At the optB88-vdW//r2SCAN+rVV10 level, the reaction toluidine → C7H8N* + H* (by C-H scission; toluidine = p-toluidine) on bare Ru(0001) surface (supercell area of 1.01 nm²) (remark: not checked against measurements) shows a reaction energy with the products still adsorbed, referenced to the separated reactants of -2.78 eV. According to r2SCAN+rVV10//rev-vdW-DF2, the loss of one H atom from adsorbed CH3CHCHC to the Rh(111) surface, leaving CH3CCHC* and H* (remark: not checked against measurements; the slab's lower magnetic state isn't used) has a ΔEr (each adsorbed species calculated separately) of -0.10 eV. According to r2SCAN+rVV10, the reaction OH* + BuSH → SBu* + H2O (BuSH = butanethiol) on TiN(111) terminated by a full O overlayer where the next N plane would sit, with one H per three O (supercell area of 0.93 nm²) (remark: not checked against measurements; the gaseous product is hardly bound there) has a reaction energy with the products still adsorbed, referenced to the separated reactants of 0.23 eV. At the r2SCAN+rVV10//rev-vdW-DF2 level, the reaction SiCl3F* → SiCl3* + F* on Si-terminated NiSi2(111) (remark: not checked against measurements) shows a ΔEr (each adsorbed species calculated separately) of -0.90 eV. According to HSE06-D3(BJ)//r2SCAN+rVV10, the reaction N-H* + Ru(PhEt)(Et-chd) → N-Ru(Et-chd)(PhEt·H)* (Ru(PhEt)(Et-chd) = (1-ethyl-1,4-cyclohexadiene)(ethylbenzene)ruthenium) at a full inhibitor layer of acetylacetone (enol) (bound by Hacac + NH2* → C5H7O2* + NH3; 3.4 per nm²), less one molecule per cell, on amorphous Si3N4 with 4.3 NH2 and 4.3 NH per nm² (1.16 nm² cell) (remark: not checked against measurements; its edge-sharing tetrahedra may be unusually reactive; one patch of a glass that a learned potential made; the slab has a lower form) has a reaction energy with the products still adsorbed, referenced to the separated reactants of 2.13 eV. According to RPBE//r2SCAN+rVV10, the reaction O-H* + O-SiH3* → (O)2SiH2* + H2 (later ligand exchange; following O-H* + SiH3(NiPr2) → O-SiH3* + HNiPr2; the grafted Si is bonded to one O of the surface) on a-SiO2 with 4.1 OH/nm² (surface supercell of 1.45 nm²) (remark: not checked against measurements; one patch of a glass that a learned potential made) has a net reaction energy to the desorbed, separated products of -0.57 eV, an energy change of reaction up to the adsorbed products of -0.56 eV and an energy required to desorb the gaseous product of -0.01 eV. According to optB88-vdW//rev-vdW-DF2, the reaction MoO2(CH3C(O)CHC(CH2)O)(acac)* → MoO2(acac)* + CH3C(O)CHC(CH2)O* on Mo(321) (acac: acetylacetonate) (remark: this method puts whole depositions too far uphill) has a ΔEr (each adsorbed species calculated separately) of -1.01 eV. According to optB88-vdW//rev-vdW-DF2, the reaction Ti(C6H6)2* → Ti(cyclo[CCHCHCHCHCH])(C6H6)* + H* on Si-terminated C54-TiSi2(111) (remark: this method puts whole depositions too far uphill) has a ΔEr (each adsorbed species calculated separately) of -0.54 eV. At the optB88-vdW//rev-vdW-DF2 level, the reaction Al(N(CH3)2)Br2* → AlBr2* + N(CH3)2* on Al/Sc-terminated Al3Sc(111) (remark: this method puts whole depositions too far uphill) shows a ΔEr (each adsorbed species calculated separately) of 0.36 eV. According to rev-vdW-DF2, the dissociation of adsorbed SiH2N(C(CH3)(NCH(CH3)2))(CH(CH3)2) into adsorbed iPr-amd and adsorbed SiH2 on Co/Si-terminated CoSi2(110) (iPr-amd: N,N'-diisopropylacetamidinate) (remark: not checked against measurements) has a ΔEr (each adsorbed species calculated separately) of -0.19 eV. At the r2SCAN+rVV10//rev-vdW-DF2 level, the surface reaction Ta(CH3O)3(NH3)(a) → Ta(CH3O)3(NH2)(a) + H(a) on the N termination of ε-TaN(10-11) (remark: this method puts whole depositions too far uphill) shows a ΔEr (each adsorbed species calculated separately) of -1.83 eV. At the rev-vdW-DF2//r2SCAN+rVV10 level, the reaction MoO2Cl2 → MoOCl2* + O* at a full inhibitor layer of acetylacetone (enol) (bound by Hacac → C5H7O2* + ½ H2; 2.7 per nm²) on bare W(110) (1.48 nm² cell) (remark: not checked against measurements) shows a reaction energy with the products still adsorbed, referenced to the separated reactants of -2.46 eV. According to r2SCAN+rVV10//rev-vdW-DF2, the reaction Al(N(CH3)2)Br* → Al(N(CH3)2)* + Br* on Al-terminated Al3Ta(110) (remark: this method puts whole depositions too far uphill) has a ΔEr (each adsorbed species calculated separately) of 0.85 eV. At the rev-vdW-DF2//r2SCAN+rVV10 level, the etch step (*Si)2(*SiH)CH + H(g) → (*Si)2CH2 + *SiH• (H• breaking the C-Si dimer bond, from the C side; C in place of the reacting Si atom) on Si(100)-(2×1), with one H on each dimer atom (1.18 nm² cell) (remark: not checked against measurements) shows a ΔE (separated reactants → product) of -2.05 eV. According to optB88-vdW//r2SCAN+rVV10, the reaction Ge-H* + GeH4 → Ge-GeH3* + H2 on Ge(100)-(2×1):H with one H per dimer atom (supercell area of 1.28 nm²) (remark: not checked against measurements; other bonds change too) has a reaction energy with the products still adsorbed, referenced to the separated reactants of -0.59 eV, an overall reaction energy, separated reactants to separated products of -0.54 eV and an energy of desorption of the volatile product of 0.05 eV. According to optB88-vdW//rev-vdW-DF2, the reaction CH3OH* → CH3O* + H* on Ru/Si-terminated CsCl-type RuSi(110) (remark: not checked against measurements) has a ΔEr (each adsorbed species calculated separately) of -0.33 eV. At the HSE06-D3(BJ)//r2SCAN+rVV10 with a ωB97M-V cluster correction level, the reaction SiCl2(g) → SiCl2* (addition to dangling bonds; the Si atom bridges the two sites) at the two atoms of one dimer (bare Ge and bare Ge) on otherwise chlorine-covered silicon (001)-(2×1) surface (surface supercell of 2.36 nm²) (remark: not checked against measurements) shows a reaction energy ΔE, separated reactants → product of -1.92 eV. At the rev-vdW-DF2 level, the conversion of Al(iPr2AMD)(CH3)2* to Al(CH3)2* and iPr2AMD* on CoAl(110) with both Al and Co in the terminating layer (iPr-amd: N,N'-diisopropylacetamidinate) (remark: this method puts whole depositions too far uphill) shows a ΔEr (each adsorbed species calculated separately) of -0.26 eV. At the r2SCAN+rVV10//rev-vdW-DF2 level, ligand loss from Co(acac)(CH3C(O)CHC(CH2)O)* to give Co(acac)* and CH3C(O)CHC(CH2)O* on Co(0001) (acac: acetylacetonate) (remark: this method puts whole depositions too far uphill; its magnetic state may differ from rev-vdW-DF2's) shows a ΔEr (each adsorbed species calculated separately) of 0.27 eV. According to RPBE//rev-vdW-DF2, the loss of one H atom from adsorbed CH3N(CH)CH3 to the Cu(111) surface, leaving CH3N(CH)CH2* and H* (remark: not checked against measurements) has a ΔEr (each adsorbed species calculated separately) of 0.69 eV. According to optB88-vdW//rev-vdW-DF2, the loss of one F atom from adsorbed SiF2CH3 to the Ir(111) surface, leaving SiFCH3* and F* (remark: not checked against measurements) has a ΔEr (each adsorbed species calculated separately) of 1.13 eV. At the optB88-vdW//r2SCAN+rVV10 level, the reaction Hf(NMe2)4 → HfC8H24N4(H)* (in which the surface's O-H bond parts, with what it took from the surface in brackets; Hf(NMe2)4 = tetrakis(dimethylamido)hafnium) at a full inhibitor layer of iodoethane (bound by EtI → C2H5* + I*; 1.7 per nm²), less one molecule per cell, on amorphous HfO2 with 6.7 OH per nm² (1.19 nm² cell) (remark: not checked against measurements; one patch of a glass that a learned potential made) shows a reaction energy with the products still adsorbed, referenced to the separated reactants of -2.36 eV. At the HSE06-D3(BJ)//r2SCAN+rVV10 level, the reaction H2O(g) → OH* + H* (dissociative adsorption; OH goes to the Ga atom and H to the N atom) at two bonded surface atoms (bare Ga and bare N) on GaN(10-10) clean surface (surface supercell of 1.32 nm²) (remark: not checked against measurements) shows a reaction energy ΔE, separated reactants → product of -2.48 eV. According to rev-vdW-DF2//r2SCAN+rVV10, the reaction O-H* + BCl3 → O-BCl2* + HCl (first ligand exchange) on a-InGaZnO4 (6.9 OH/nm²) (simulation cell of area 1.16 nm²) (remark: not checked against measurements; one patch of a glass that a learned potential made; other bonds change too) has an overall reaction energy ΔE (isolated reactants → isolated products) of -0.90 eV. According to rev-vdW-DF2, the reaction Mo(CO)* → Mo* + CO* on Mo/N-terminated β-Mo2N(001) (remark: this method puts whole depositions too far uphill) has a ΔEr (each adsorbed species calculated separately) of 0.06 eV. According to RPBE//r2SCAN+rVV10, the reaction HfCpCl3 → HfCl3* + C5H5* (HfCpCl3 = trichloro(cyclopentadienyl)hafnium) on bare Pt(111) surface (supercell area of 1.07 nm²) (remark: not checked against measurements; its electronic state is in doubt) has a reaction energy with the products still adsorbed, referenced to the separated reactants of -0.57 eV. According to rev-vdW-DF2 on r2SCAN+rVV10 geometries, the reaction Si-CH3 + NH3 → Si-NH2 + CH4 of one molecule with one Si-CH3 bond in amorphous SiC:H dielectric whose H atomic fraction is 42% (represented by Si40C44H60) (attack at Si in 4-fold C coordination, breaking a typical 1.89 Å bond to C, which has 3 H and 1 Si nearest neighbors and bond angles of 111°, 111° and 112° with that bond) (remark: the same calculation in r2SCAN+rVV10 missed its lab check on reaction energies; the glass is a bond-switching model) has an overall reaction energy from the separated molecule and glass to the reacted glass and gaseous by-product (negative if exothermic) of -0.67 eV. At the optB88-vdW//rev-vdW-DF2 level, the splitting of adsorbed C2H6 into adsorbed C2H5 and one hydrogen adatom on the silicon-terminated (10-11) plane of hexagonal MoSi2 (remark: not checked against measurements) shows a ΔEr (each adsorbed species calculated separately) of -0.26 eV. According to rev-vdW-DF2, the reaction CH2CH* → CH2C* + H* on Ni/Si-terminated NiSi(010) (axes b < a < c) (remark: not checked against measurements) has a ΔEr (each adsorbed species calculated separately) of -0.07 eV. According to rev-vdW-DF2, the reaction Al(CH3CH(CH2)CH3)Cl* → AlCl* + CH3CH(CH2)CH3* on Al/Ni-terminated NiAl(110) (remark: this method puts whole depositions too far uphill) has a ΔEr (each adsorbed species calculated separately) of 0.60 eV. At the r2SCAN+rVV10//rev-vdW-DF2 level, CCCCC(ads) → CCC(ads) + C2(ads) on γ-TiAl(110) with Al termination (remark: not checked against measurements; the slab's lower magnetic state isn't used) shows a ΔEr (each adsorbed species calculated separately) of 0.16 eV. According to rev-vdW-DF2//r2SCAN+rVV10, the etch step *ReF3 + *F → ReF4(g) (the Re is an adatom, and takes F from the terrace) on Re(0001) with 8.6×10¹⁴ cm⁻² F adsorbed on the terrace (cell area 1.05 nm²) (remark: not checked against measurements) has a ΔE to the adsorbed final state, prior to desorption of -0.12 eV.